DFT results

We ran PBEsol+DMFT on MnPd<sub>2</sub>PtNi<sub>4</sub> (space group P4/mmm) and found that its largest lasting moment of a d shell in the paramagnet is 3.837 μB and its largest instantaneous moment of a d shell is 3.949 μB.